DFT results

W6Ag (space group Fmmm), +1.6% biaxial strain in the (100) plane
functional: PET-OMAD-S (machine-learned potential)
strain energy per atom: 8.525 meV atom⁻¹
mean in-plane normal stress in the tension-positive convention: 5.304 GPa

Co4GeSi3 (space group R3), -1.2% biaxial strain in the (10-10) plane
functional: GFN1-xTB (tight binding)
strain energy per atom: 3.012 meV atom⁻¹
mean in-plane normal stress in the tension-positive convention: -3.556 GPa

NiCo2PdO4 (space group P2/m, No. 10), -2.25% equibiaxial strain in (100), other strain components zero
functional: CHGNet 0.3.0 (machine-learned potential)
strain energy per atom: 17.19 meV atom⁻¹
mean in-plane normal stress in the tension-positive convention: -12.98 GPa

Ta2O5 (tantalum pentoxide) (space group Cmmm, No. 65), +3% axial strain in the [001] direction
functional: DFT-LDA
strain energy per atom: 26.54 meV atom⁻¹
σ_uniaxial (tensile > 0): 20.67 GPa

Ru5Si3 (space group Pbam, No. 55), (001)-plane biaxial strain: +0.8%
functional: GGA-PBEsol
strain energy per atom: 1.827 meV atom⁻¹
mean in-plane normal stress in the tension-positive convention: 3.054 GPa

Ni3Y2LuSb3 (space group P3m1, No. 156), +2% strain along the [11-20] axis, no transverse cell relaxation
functional: PET-MAD-S 1.6+D3(BJ) (machine-learned potential)
strain energy per atom: 4.244 meV atom⁻¹
σ_uniaxial (tensile > 0): 3.291 GPa

MoWS3Se (space group P3m1, No. 156), (0001)-plane biaxial strain: -0.5%
functional: PBE+D3(BJ)
strain energy per atom: 0.865 meV atom⁻¹
mean in-plane normal stress in the tension-positive convention: -1.404 GPa

ZnSnF6 (zinc hexafluorostannate) (space group Pm, No. 6), +2% equibiaxial strain in (100), other strain components zero
functional: SevenNet-0+D3(BJ) (machine-learned potential)
strain energy per atom: 3.669 meV atom⁻¹
mean in-plane normal stress in the tension-positive convention: 2.097 GPa

ZnNa2Br4 (space group Pnma, No. 62), (001)-plane biaxial strain: -0.75%
functional: r²SCAN
strain energy per atom: 0.412 meV atom⁻¹
mean in-plane normal stress in the tension-positive convention: -0.205 GPa

Mo2S3Se, ultrathin sheet, uniaxial ε = +1.5% along the shortest lattice translation
functional: PET-OMat-S (machine-learned potential)
strain energy per atom: 2.205 meV atom⁻¹
uniaxial stress (tension positive): 1.552 N/m

Ga3PAs2 (space group Cc, No. 9), (010)-plane biaxial strain: +1.5%
functional: GFN1-xTB (tight binding)
strain energy per atom: 3.825 meV atom⁻¹
mean in-plane normal stress in the tension-positive convention: 1.743 GPa

Zn2BaAs2 (space group Pnma, No. 62), -1.5% axial strain in the [100] direction
functional: DFT-LDA
strain energy per atom: 1.230 meV atom⁻¹
σ_uniaxial (tensile > 0): -1.088 GPa

Sn2Ge5Si5 (space group P3m1), +3% uniaxial strain along [11-20], other dimensions held
functional: DFT-LDA
strain energy per atom: 8.392 meV atom⁻¹
σ_uniaxial (tensile > 0): 3.992 GPa

Ag2KAsO4 (space group I-42m, No. 121), +3% strain along the [110] axis, no transverse cell relaxation
functional: SevenNet-0 (machine-learned potential)
strain energy per atom: 3.248 meV atom⁻¹
σ_uniaxial (tensile > 0): 2.042 GPa

orthorhombic perovskite magnesium metagermanate, (001)-plane biaxial strain: +1%
functional: rigid-ion Morse (force field)
strain energy per atom: 2.551 meV atom⁻¹
mean in-plane normal stress in the tension-positive convention: 4.276 GPa

KLiSe (space group P4/nmm), -0.8% uniaxial strain along [100]
functional: GGA-PBEsol
strain energy per atom: 0.245 meV atom⁻¹
σ_uniaxial (tensile > 0): -0.367 GPa